DFT results

tetragonal CuBiOTe (101) surface in P4/nmm, top layer Bi, then CuO by r2SCAN meta-GGA => mean in-plane tensile surface stress 0.1 N/m
tetragonal BeCdTe₂ in I-42d, Be self-interstitial by r2SCAN+rVV10 with HSE06 band edges (remark: further charges may be stable) => ZPL energy for hole capture by the 0 charge state 1.45 eV, d_FC (hole capture, initial charge state 0) 0.59 eV, E_em (radiative h⁺ capture, initial charge 0) 0.87 eV, emission bandwidth at 300 K for hole capture by a center of charge 0 0.43 eV
tetragonal SnBe₂GeP₄ in I-4, Al on the Sn site by r2SCAN with HSE06 band edges => (0/−) acceptor level above the valence band 0.04 eV, (0/−) acceptor level below the conduction band 1.59 eV
monoclinic ZrHfO₄ in Pc, Y on the Zr site neighboring Ta on the Hf site, ordered alloy by r2SCAN meta-GGA (remark: some electrons of Ta_Hf–Y_Zr(-4) may be the host's own; some electrons of Ta_Hf–Y_Zr(-5) may be the host's own; Ta_Hf–Y_Zr(-5) may not be converged) => (4−/5−) transition level above the valence band 4.71 eV
4H-AlN in P63mc, (10-10) surface, ending in AlN over Al2N2, from the bulk band edges by r2SCAN meta-GGA => electron affinity 1.55 eV [observed: AlN (phase not stated): electron affinity 1.9 eV (clean surface, approximate)]
triclinic UTe₄Br₅ (010) surface in P-1, top layer Br, then Br and Te by r2SCAN+rVV10 => site-projected magnetic moment of the outermost U atoms 1.94 μB
monoclinic GdNO₅H₂ in P2₁ by r2SCAN+rVV10 => energy per unit area required to peel a layer from the bulk 50.6 meV/Å², E_exf per atom 65 meV/atom, exfoliation energy of the unrelaxed monolayer 61.8 meV/Å², ionisation energy of the monolayer 8.58 eV
monoclinic CdBiS₂Br in C2/m, vacant S site, on the 4i (0.36, 0, 0.95) site by r2SCAN with HSE06 band edges (remark: further charges may be stable) => emission bandwidth at 300 K for hole capture by a center of charge 0 0.46 eV
La2SiO5 in C2/c, Zr on La's site, site 8f at 0.15 0.12 0.83 by r2SCAN with HSE06 band edges => ZPL energy for hole capture by the 0 charge state 5.34 eV, d_FC (hole capture, initial charge state 0) 1.08 eV, ⟨ħω⟩ (h⁺ capture, initial q = 0) 68 meV, HR factor S, lower limit (h⁺ capture, charge state 0) 16.0, classical activation energy for non-radiative capture of a hole by the defect with charge 0 4.18 eV, E_em (radiative h⁺ capture, initial charge 0) 4.26 eV
orthorhombic CuTiSi in Pnma, neutral vacant Si site, μ_Si at the Si-rich limit by r2SCAN meta-GGA => unrelaxed defect formation energy 3.21 eV
orthorhombic NiMg₂O₃ (101) surface in Immm, top layer MgO, then NiO, from the bulk band edges by HSE06 hybrid DFT => electron affinity 0.31 eV
orthorhombic IrSbS in Pbca, vacant S site, in the growth regime where the defect forms most readily by r2SCAN with HSE06 band edges (remark: further charges may be stable) => formation energy for E_F in the middle of the band gap 2.23 eV
CoSi2 in Cmce, (201) surface, ending in Si over Co2Si2 by r2SCAN meta-GGA => E_vac − E_F 5.02 eV [observed: CoSi2 (Fm-3m): work function 4.4 eV]
triclinic W₂CuYO₈ in P-1, N on the O site, on the 2i (0.46, 0.3, 0.52) site by r2SCAN with HSE06 band edges (remark: further charges may be stable) => ZPL energy for electron capture by the 0 charge state 1.78 eV, relaxation energy for electron capture in charge state 0 0.42 eV, average vibrational quantum for electron capture by a centre of charge 0 65 meV, S (Huang–Rhys, lower bound) for e⁻ capture at q = 0 6.5, classical energy barrier to non-radiative electron capture by the defect in charge state 0 1.11 eV, PL peak position for radiative electron capture by the 0 charge state 1.36 eV
monoclinic MnCuTe₄ (10-1) surface in P2/m, top layer a half layer of Cu, then Te by r2SCAN+rVV10 => surface energy γ 0.50 J/m^2
α-Al2O3 in R-3c, Y on Al's site by HSE06 hybrid DFT => (+/0) donor level above the valence band 0.41 eV, (+/0) donor level below the conduction band 7.70 eV
monoclinic PtPBr₂ in Cm by r2SCAN+rVV10 => bulk interlayer spacing 8.01 Å, distance of closest approach between atoms of different layers 3.66 Å
rhombohedral Al₈HfSc₃ (0001) surface in R3m, top layer Sc, then Al, Sc, 3 Al and Hf and, on the other side, top layer 3 Al, then Sc, Al and Hf by r2SCAN meta-GGA => mean specific surface energy 1.45 J/m^2, average isotropic surface stress (positive = tensile) 1.6 N/m
orthorhombic TiBaO₃ (100) surface, top layer BaO, then TiO₂, from the bulk band edges by r2SCAN meta-GGA => electron affinity 0.43 eV [observed: TiBaO3 (phase not stated): electron affinity 3.82 eV (conduction band minimum relative to vacuum)]
Sc0.5Np0.5N in Fm-3m, random alloy by r2SCAN meta-GGA => mean magnitude of m_s(Np) inside atomic spheres 2.83 μB, mean magnitude of m_s(N) inside atomic spheres 0.09 μB
triclinic PdNd₄O₇ (114) surface in P-1, top layer O, then Nd₄PdO₅, from the bulk band edges by r2SCAN meta-GGA (remark: 4f levels left out) => valence band maximum below the vacuum level 4.37 eV
orthorhombic Cu₂BaTe₂ (210) surface in Pnma, top layer Cu, then Cu and Ba by r2SCAN+rVV10 => calculated surface gap 0.74 eV
cubic GaSr₂SbO₆ (111) surface in Fm-3m, top layer a half layer of Ga, then SrO₃ by r2SCAN meta-GGA => surface energy γ 1.60 J/m^2
YPSe3S in P-1, Br on Se's site, site 2i at 0.43 0.26 0.38 by r2SCAN+rVV10 with HSE06 band edges => (+/0) donor level above the valence band 1.18 eV, (+/0) donor level below the conduction band 0.97 eV, (0/−) acceptor level above the valence band 1.37 eV, (0/−) acceptor level below the conduction band 0.78 eV
defect chalcopyrite Al₂HgSe₄ in I-4, vacant Hg site by HSE06 hybrid DFT (remark: further charges may be stable) => (2+/0) transition level above the valence band 0.78 eV, (2+/0) transition level below the conduction band 1.63 eV, (0/−) acceptor level above the valence band 0.89 eV, (0/−) acceptor level below the conduction band 1.52 eV, (−/2−) double acceptor level above the valence band 1.01 eV, (−/2−) double acceptor level below the conduction band 1.40 eV
tetragonal YOF, Y self-interstitial, in the growth regime where the defect forms most readily by r2SCAN with HSE06 band edges => E_f(q = +3, E_F = E_VBM) -7.63 eV, E_f(q = +2, E_F = E_VBM) -3.95 eV, E_f(q = +1, E_F = E_VBM) 0.23 eV, E_f(q = 0, E_F = E_VBM) 5.58 eV, E_f(q = -1, E_F = E_VBM) 11.26 eV
rhombohedral ZrBaO₃ in R-3c, N on the O site by r2SCAN with HSE06 band edges (remark: further charges may be stable) => FWHM at 300 K of the luminescence from electron capture by a centre of charge 0 0.64 eV
MgV2O5 in Cmcm, Mg migration by the vacancy mechanism, charge: 2, path: the easiest that leads in all three directions by r2SCAN+U on a learned potential's paths => E_m (3D) 3.62 eV
orthorhombic RuRb₂O₄ (101) surface in Pnma, top layer a half layer of O, then a half layer of O and RuO₂ by r2SCAN meta-GGA => calculated surface gap 0.65 eV
Sr2Nb2O7 in Cmc21, (150) surface, ending in SrO2 over Nb by r2SCAN meta-GGA => position of filled surface states above the valence band edge 0.48 eV, mean in-plane tensile surface stress 0.1 N/m
cubic Zn₂₀Fe₂Zr (100) surface in Fd-3m, top layer 2 Zn, then ZrZn₄ by r2SCAN meta-GGA => E_vac − E_F 4.01 eV
tetragonal In₅RhTb (100) surface in P4/mmm, top layer a half layer of In, then TbRhIn₂ by r2SCAN meta-GGA => mean in-plane tensile surface stress 1.7 N/m